Computed values

| compound | space group | case | theory | result |
|---|---|---|---|---|
| hexagonal ZrWS4 | P-6m2, #187 | under biaxial strain of +2% in the (0001) plane, other dimensions fixed | PBE+D3(BJ) | energy relative to the unstrained structure 10.18 meV per atom; mean biaxial stress (tension positive) 4.394 GPa |
| SnO | Pmn21 | +5.4% shear strain between [001] and [100] | PBE+D3(BJ) | energy relative to the unstrained structure 4.014 meV per atom; shear component of the stress tensor 1.310 GPa |